Computed values

B2 N1 P1 (I$\bar{4}$2d) was studied in DFT-HSE06, where its bulk elastic modulus equals 253 GPa.

Ru2PtNiAl4 (P4mm) was studied in MACE-MPA-0 (machine-learned potential), where its bulk elastic modulus equals 190 GPa.